[r2SCAN-D4/SMD//B3LYP-D4] aqueous reaction Si(NH2)(OH)2-NH2 + F⁻ + NH4⁺ (Si–N cleavage, silicon nitride cluster model), 3 further explicit waters, etchant at 1 mol/L, its parts already together, an alternative to the lowest path found, associative path (remark: this method missed its lab check; ωB97M-V's Si-N barriers are far below those from measured etch rates): largest free energy barrier at 25 °C measured from the reactants or any preceding minimum = 38.2 kJ/mol
[PBEsol ΔSCF on r2SCAN+rVV10 geometries] bare (110)-oriented tungsten surface, surface W atom (bonded to 10 W, and to O of the adsorbate; 0.1 Å above the adsorbate-free surface's top heavy atom; one of 2 alike) beside intact adsorbed butanal, coverage 0.88 per nm² (remark: its lab check passed, but had no case like this): W 4f7/2 BE (vs. EF, one-point calibration to experiment) = 31.40 eV, ΔBE(W 4f7/2) vs. the substrate peak = 0.01 eV
[r2SCAN+rVV10//rev-vdW-DF2] the reaction Mo(PhMe)2* → Mo(PhMe)* + PhMe* on Mo(110) precovered with 9.1 O per nm², 1.75 nm² cell (remark: the same calculation in rev-vdW-DF2 missed its lab check on clean surfaces' barriers; includes a transfer of charge that depends on the cell, and is probably overstated; the barrier may be too high, as the path starts above the reactants' lowest state; the path may rise further; only an estimate, as no saddle converged): activation barrier relative to the adsorbed reactant = 1.51 eV
[DFT-HSE06] silicon vacancy (V_Si) in the vicinity of the Si(111)-Si3N4 interface, 1.7 Å into the Si from interface 1, at a site bonded to 4 Si (remark: one site in one model; one charge is only metastable; the defect moves or rebonds away from this site; this method missed its lab check): (+1/0) charge transition level above the a-Si3N4 VBM = 0.87 eV, depth of the (+1/0) defect level below the conduction band edge of amorphous Si3N4 = 3.57 eV, energy of the 0/-1 charge transition level above the valence-band maximum of silicon = 2.27 eV, energy from the 0/-1 defect level up to the conduction band minimum of silicon = -1.15 eV, (0/-1) charge transition level above the a-Si3N4 VBM = 3.75 eV, depth of the (0/-1) defect level below the conduction band edge of amorphous Si3N4 = 0.69 eV